Computed values

compound & space group & case & method & remark & result \\
\hline
MgSbAsO6 & P-31c & at 600 K & r2SCAN & - & a-axis κ_ph within one 100 nm crystallite 5.3 W/mK; lattice thermal conductivity κ_L of an individual 100 nm crystallite along the b axis 5.3 W/mK; grain-interior phonon thermal conductivity parallel to c at 100 nm grain size 2.4 W/mK \\
Bi2SnSe4 & R-3m & - & r2SCAN + spin-orbit coupling & The undoped crystal's own electrons and holes change the coefficient by 10 μV/K or more up to 10¹⁹ per cm³ at 300 K, up to 10²⁰ at 600 K and up to 10²⁰ at 900 K, and the second set's often at heavier doping and lower temperature too. Those values hang on the gap, and on giving electrons and holes the same relaxation time. r2SCAN usually makes a gap too narrow. HSE06 gives these bands a gap of 0.20 eV & Seebeck coefficient at zero doping and 300 K with 1/τ(E) ∝ DOS(E) -158 uV/K; Seebeck coefficient at zero doping and 600 K with 1/τ(E) ∝ DOS(E) -82 uV/K; Seebeck coefficient at zero doping and 900 K with 1/τ(E) ∝ DOS(E) -56 uV/K \\
cubic rubidium magnesium trifluoride & - & at T = 300 K & r2SCAN & - & phonon frequency at which cumulative κ_lat reaches 50% of the total 95 cm^-1; phonon frequency at which cumulative κ_lat reaches 90% of the total 289 cm^-1 \\
SmBS₃ & Pna2₁ & - & r2SCAN & - & vibrational frequency with the highest IR intensity 809 cm^-1; infrared intensity I_IR of the strongest IR-active phonon 558 km/mol; total infrared absorption intensity 2620 km/mol; maximum polar LO phonon wavenumber 897 cm^-1 \\
strontium lanthanum selenide SrLa₂Se₄ & I4̄2d & valence-band holes & r2SCAN + spin-orbit coupling & - & thermopower S with 1e+18 carriers/cm³ at 300 K 505 uV/K; thermopower S with 1e+19 carriers/cm³ at 300 K 311 uV/K; thermopower S with 1e+20 carriers/cm³ at 300 K 151 uV/K; thermopower S with 1e+21 carriers/cm³ at 300 K 73 uV/K \\
mullite-type Mn₂BiO₅ & - & - & r2SCAN+U & - & one-dimensional rms displacement of Bi atoms at 0 K 0.030 angstrom; one-dimensional rms displacement of Mn atoms at 0 K 0.036 angstrom; one-dimensional rms displacement of O atoms at 0 K 0.055 angstrom \\
Sr₂Sb₂O₂S₃ & C2/m & - & HSE06 + spin-orbit coupling & - & n_i at 900 K 4e+15 cm^-3 \\
sodium tungsten phosphide Na₆WP₄ & P6₃mc & electrons in the conduction band & r2SCAN + spin-orbit coupling & The undoped crystal's own electrons and holes change the coefficient by 10 μV/K or more up to 10¹⁸ per cm³ at 900 K, and the second set's often at heavier doping and lower temperature too. Those values hang on the gap, and on giving electrons and holes the same relaxation time. r2SCAN usually makes a gap too narrow. HSE06 gives these bands a gap of 1.80 eV & thermopower S with 1e+18 carriers/cm³ at 600 K -720 uV/K; thermopower S with 1e+19 carriers/cm³ at 600 K -522 uV/K; thermopower S with 1e+20 carriers/cm³ at 600 K -325 uV/K; thermopower S with 1e+21 carriers/cm³ at 600 K -136 uV/K \\